Computed values

hydrolysis of the Si–Si bond in the SiGe cluster model Si(OH)₃-Si(SiH₃)₂GeH₃ in aqueous solution (associative mechanism in pure water, 3 extra explicit H2O, alternative to the lowest-energy path found) was studied in LC-ωPBE-D3(BJ)/SMD//B3LYP-D4 (remark: this method missed its lab check), where its Gibbs free energy of activation ΔG‡ at 25 °C for the greatest climb from the reactants or any previously reached minimum equals 89.4 kJ mol⁻¹. the aqueous cleavage of the Si-O bond of Si(CH3)(OH)2-OSiH3 (a cluster model of a low-k organosilicate) by water (helped by F⁻) (3 further explicit waters, etchant at 1 mol/L, associative path) was studied in LC-ωPBE-D3(BJ)/SMD//B3LYP-D4 (remark: this method missed its lab check), where its Gibbs free energy of activation ΔG‡ at 25 °C for the greatest climb from the reactants or any previously reached minimum equals 91.2 kJ mol⁻¹ and its common logarithm of the transition-state theory (TST) rate per bond per second in 1 molar etchant at 25 °C equals -3.2. Within ωB97M-V/SMD//B3LYP-D4, the aqueous cleavage of the Si-Si bond of Si(OH)3-SiH2PH2 (a cluster model of phosphorus-doped silicon) by water (associative mechanism in pure water, 3 extra explicit H2O, alternative to the lowest-energy path found) (remark: this method missed its lab check) is found to have a Gibbs free energy of activation ΔG‡ at 25 °C for the greatest climb from the reactants or any previously reached minimum of 102.1 kJ mol⁻¹. Within ωB97M-V/SMD//B3LYP-D4, HF₂⁻-induced splitting of the B–O bond in the borosilicate glass model B(OH)₂-OSi(OH)₃ under aqueous conditions (no further explicit solvent waters, etchant at 1 M, associative pathway) (remark: this method missed its lab check; with so few waters the barrier may be far off) is found to have a Gibbs free energy of activation ΔG‡ at 25 °C for the greatest climb from the reactants or any previously reached minimum of 55.5 kJ mol⁻¹, a common logarithm of the transition-state theory (TST) rate per bond per second in 1 molar etchant at 25 °C of 3.1 and a base-10 logarithm of the second-order rate constant per bond in L/(mol·s) from the Eyring equation at 25 °C and infinite dilution of 5.3. Within r2SCAN-D4/SMD//B3LYP-D4, the aqueous cleavage of the Si-N bond of Si(OH)3-NH2 (a cluster model of silicon nitride) by HF2⁻ (no further explicit waters, etchant at 1 mol/L, an alternative to the lowest path found, associative path) (remark: this method missed its lab check; with so few waters the barrier may be far off; ωB97M-V's Si-N barriers are far below those from measured etch rates) is found to have a Gibbs free energy of activation ΔG‡ at 25 °C for the greatest climb from the reactants or any previously reached minimum of 53.2 kJ mol⁻¹. the aqueous acid hydrolysis with H₃O⁺ of the Hf–O bond of HfF₃–OSi(OH)₃ (cluster model of Hf silicate) (explicit solvation by 3 extra waters, 1 molar etchant, hydrolytic mechanism) was studied in ωB97M-V/SMD//B3LYP-D4 (remark: this method missed its lab check; B3LYP-D4 and ωB97M-V disagree, so the saddle may be misplaced; the metal has fewer neighbors than in many solids, so may react far more easily than its film; the metal may hold too few waters; ωB97M-V's barriers on metals are below measured ones; forms with a further bridge, which can be much lower, were left out), where its Gibbs free energy of activation ΔG‡ at 25 °C for the greatest climb from the reactants or any previously reached minimum equals 10.2 kJ mol⁻¹ and its common logarithm of the transition-state theory (TST) rate per bond per second in 1 molar etchant at 25 °C equals 11.0. the aqueous cleavage of the Si-N bond of Si(NHSiH3)2F-NHSiH3 (a cluster model of silicon nitride) by water (helped by acetic acid) (3 further explicit waters, etchant at 1 mol/L, an alternative to the lowest path found, associative path) was studied in ωB97M-V/SMD//B3LYP-D4 (remark: this method missed its lab check; ωB97M-V's Si-N barriers are far below those from measured etch rates), where its Gibbs free energy of activation ΔG‡ at 25 °C for the greatest climb from the reactants or any previously reached minimum equals 53.1 kJ mol⁻¹. the aqueous cleavage of the B-O bond of B(OH)2-OSi(OH)3 (a cluster model of borosilicate glass) by acid hydrolysis with H3O⁺ (2 further explicit waters, etchant at 1 mol/L, associative path) was studied in r2SCAN-D4/SMD//B3LYP-D4 (remark: this method missed its lab check; probably too high, as the hydronium must stay beside the bond), where its Gibbs free energy of activation ΔG‡ at 25 °C for the greatest climb from the reactants or any previously reached minimum equals 60.2 kJ mol⁻¹ and its common logarithm of the transition-state theory (TST) rate per bond per second in 1 molar etchant at 25 °C equals 2.2. Within ωB97M-V/SMD//B3LYP-D4, the aqueous cleavage of the Si-N bond of Si(NH2)F2-NHSiH3 (a cluster model of silicon nitride) by two HF (3 further explicit waters, etchant at 1 mol/L, its parts already together, associative path) (remark: this method missed its lab check; probably overstates the barrier, as another protonated group would leave first; rough, as its top isn't a saddle; ωB97M-V's Si-N barriers are far below those from measured etch rates) is found to have a Gibbs free energy of activation ΔG‡ at 25 °C for the greatest climb from the reactants or any previously reached minimum of 51.1 kJ mol⁻¹ and a log10 of the reaction rate per bond in 1/s from the Eyring equation at 25 °C with the preassociated etchant complex at 1 M of 3.8. H₃O⁺-mediated Si–C bond hydrolysis in Si(OH)₃–CH₃ (low-k SiCOH cluster model) in aqueous solution (dissociative (D) path, alternative to the lowest located, +2 explicit H2O, 1 M etchant) was studied in DLPNO-CCSD(T)/CBS//B3LYP-D4 plus ωB97M-V/SMD solvation (remark: this method missed its lab check; probably too high, as the hydronium must stay beside the bond), where its Gibbs free energy of activation ΔG‡ at 25 °C for the greatest climb from the reactants or any previously reached minimum equals 177.1 kJ mol⁻¹. Within ωB97M-V/SMD//B3LYP-D4, the aqueous cleavage of the Si-N bond of Si(OH)3-NHSiH3 (a cluster model of silicon nitride) by HF2⁻ (4 further explicit waters, etchant at 1 mol/L, associative path) (remark: this method missed its lab check; ωB97M-V's Si-N barriers are far below those from measured etch rates) is found to have a Gibbs free energy of activation ΔG‡ at 25 °C for the greatest climb from the reactants or any previously reached minimum of 49.7 kJ mol⁻¹, a common logarithm of the transition-state theory (TST) rate per bond per second in 1 molar etchant at 25 °C of 4.1 and a base-10 logarithm of the second-order rate constant per bond in L/(mol·s) from the Eyring equation at 25 °C and infinite dilution of 4.1. Within LC-ωPBE-D3(BJ)/SMD//B3LYP-D4, the aqueous cleavage of the Si-N bond of SiH(OH)2-NHSiH3 (a cluster model of silicon nitride) by water (helped by NH3) (3 further explicit waters, etchant at 1 mol/L, associative path) (remark: this method missed its lab check; ωB97M-V's Si-N barriers are far below those from measured etch rates) is found to have a Gibbs free energy of activation ΔG‡ at 25 °C for the greatest climb from the reactants or any previously reached minimum of 53.7 kJ mol⁻¹ and a common logarithm of the transition-state theory (TST) rate per bond per second in 1 molar etchant at 25 °C of 3.4. the aqueous cleavage of the Si-O bond of Si(OH)2F-OH by two HF (explicit solvation by 3 extra waters, 1 molar etchant in preassociated form, associative channel, distinct from the lowest channel identified) was studied in DLPNO-CCSD(T)/CBS//B3LYP-D4 plus ωB97M-V/SMD solvation (remark: this method missed its lab check), where its Gibbs free energy of activation ΔG‡ at 25 °C for the greatest climb from the reactants or any previously reached minimum equals 55.2 kJ mol⁻¹. Within r2SCAN-D4/SMD//B3LYP-D4, the aqueous cleavage of the Si-H bond of SiH(GeH3)(OH)-H (a cluster model of SiGe) by OH⁻ (3 further explicit waters, etchant at 1 mol/L, associative path) (remark: this method missed its lab check) is found to have a Gibbs free energy of activation ΔG‡ at 25 °C for the greatest climb from the reactants or any previously reached minimum of 54.4 kJ mol⁻¹ and a common logarithm of the transition-state theory (TST) rate per bond per second in 1 molar etchant at 25 °C of 3.3. H₃PO₄-mediated Si–O bond scission in the SiO₂ model cluster Si(OH)₃-OSi(OH)₃ in water (1 further explicit water, etchant at 1 mol/L, a second alternative to the lowest path found, associative path) was studied in ωB97M-V/SMD//B3LYP-D4 (remark: this method missed its lab check), where its Gibbs free energy of activation ΔG‡ at 25 °C for the greatest climb from the reactants or any previously reached minimum equals 80.8 kJ mol⁻¹. the aqueous cleavage of the Si-Si bond of Si(OH)2-Si on an edge of a ten-atom cage cut from silicon and capped with H, as on a (100) face (a cluster model of silicon) by HF2⁻ (3 further explicit waters, etchant at 1 mol/L, an alternative to the lowest path found, associative path) was studied in ωB97M-V/SMD//B3LYP-D4 (remark: this method missed its lab check), where its Gibbs free energy of activation ΔG‡ at 25 °C for the greatest climb from the reactants or any previously reached minimum equals 57.4 kJ mol⁻¹. Within PBE0-D3(BJ)/SMD//B3LYP-D4, HF/H₃O⁺-mediated Hf–O bond cleavage in Hf(OH)₃–OZr(OH)₃ in water, a cluster model of doped or mixed HfO₂ (3 further explicit waters, etchant at 1 mol/L, its parts already together, a second alternative to the lowest path found, a path on which the metal first binds the new group) (remark: this method missed its lab check; the metal has fewer neighbors than in many solids, so may react far more easily than its film; the metal may hold too few waters; ωB97M-V's barriers on metals are below measured ones; forms with a further bridge, which can be much lower, were left out) is found to have a Gibbs free energy of activation ΔG‡ at 25 °C for the greatest climb from the reactants or any previously reached minimum of 54.2 kJ mol⁻¹. H₃PO₄-mediated Si–O bond scission in the SiO₂ model cluster SiF₃-OSi(OH)₃ in water (microsolvated by 2 extra waters, 1 mol/L etchant, associative route, not the most favorable path found) was studied in ωB97M-V/SMD//B3LYP-D4 (remark: this method missed its lab check), where its Gibbs free energy of activation ΔG‡ at 25 °C for the greatest climb from the reactants or any previously reached minimum equals 56.0 kJ mol⁻¹. Within r2SCAN-D4/SMD//B3LYP-D4, the aqueous-phase reaction in which the HO₂⁻ anion oxidizes the Si-H bond of a SiH(SiH₃)₂-H cluster used to model silicon (multistep oxidation in 1 M etchant with 2 extra explicit solvent waters) (remark: this method missed its lab check) is found to have a Gibbs free energy of activation ΔG‡ at 25 °C for the greatest climb from the reactants or any previously reached minimum of 39.3 kJ mol⁻¹ and a common logarithm of the transition-state theory (TST) rate per bond per second in 1 molar etchant at 25 °C of 5.9. Within ωB97M-V/C-PCM//B3LYP-D4, the aqueous oxidation of the Si-P bond of SiH2(OH)-PH2 (a cluster model of phosphorus-doped silicon) by H2O2 with HCl (3 additional explicit water molecules, 1 M preassociated etchant, stepwise oxidation) (remark: this method missed its lab check) is found to have a Gibbs free energy of activation ΔG‡ at 25 °C for the greatest climb from the reactants or any previously reached minimum of 98.6 kJ mol⁻¹ and a log10 of the reaction rate per bond in 1/s from the Eyring equation at 25 °C with the preassociated etchant complex at 1 M of -4.5. Within PBE0-D3(BJ)/SMD//B3LYP-D4, the aqueous cleavage of the B-O bond of BF2-OSi(OH)3 (a cluster model of borosilicate glass) by water (helped by H3PO4) (3 further explicit waters, etchant at 1 mol/L, associative path) (remark: this method missed its lab check; a deeper minimum may come first, from which it would be higher) is found to have a Gibbs free energy of activation ΔG‡ at 25 °C for the greatest climb from the reactants or any previously reached minimum of 47.8 kJ mol⁻¹ and a common logarithm of the transition-state theory (TST) rate per bond per second in 1 molar etchant at 25 °C of 4.4. Within ωB97M-V/SMD//B3LYP-D4, water-induced Si–O bond scission in aqueous Si(OSiH₃)(OH)₂-OSiH₃ (a molecular model of SiO₂) (associative mechanism in pure water, 6 extra explicit H2O, alternative to the lowest-energy path found) (remark: this method missed its lab check) is found to have a Gibbs free energy of activation ΔG‡ at 25 °C for the greatest climb from the reactants or any previously reached minimum of 78.4 kJ mol⁻¹. H₂O₂/F⁻-mediated oxidation of the Ge-Ge bond of GeH(GeH₃)(OH)-GeH₃ (cluster model for Ge) in water (3 additional explicit waters, 1 M preassociated etchant, alternative (not the lowest) path, multistep oxidation) was studied in ωB97M-V/C-PCM//B3LYP-D4 (remark: this method missed its lab check; ωB97M-V's barriers for Ge and SiGe are far above those from measured etch rates), where its Gibbs free energy of activation ΔG‡ at 25 °C for the greatest climb from the reactants or any previously reached minimum equals 139.9 kJ mol⁻¹. Within ωB97M-V/SMD//B3LYP-D4, the cleavage of the W–O bond by aqueous OH⁻ in the WO₂(OH)-OWO₂OH cluster model of WO₃ (microsolvated with 1 extra H2O, 1 mol·L⁻¹ etchant, hydrolysis mechanism) (remark: this method missed its lab check; the metal has fewer neighbors than in many solids, so may react far more easily than its film; the metal may hold too few waters; with so few waters the barrier may be far off; ωB97M-V's barriers on metals are below measured ones; forms with a further bridge, which can be much lower, were left out) is found to have a Gibbs free energy of activation ΔG‡ at 25 °C for the greatest climb from the reactants or any previously reached minimum of 31.1 kJ mol⁻¹ and a common logarithm of the transition-state theory (TST) rate per bond per second in 1 molar etchant at 25 °C of 7.3.